DFT results

We ran r2SCAN+rVV10 on the reaction Mg-O + HF → Mg-F + H-O of one molecule with one Mg-O bond in glassy CaMgSi2O6 (at one 2 Å bond picked for a low transition state, with the attacked Mg bonded to 5 O, and the leaving O to 1 Si, 2 Mg and 1 Ca at angles of 93°, 113° and 118° to the bond, before the molecule comes) (remark: a learned potential made the glass) and found that its Bader charge on Mg at the site of attack is 1.69 e and its leaving O Bader charge is -1.62 e.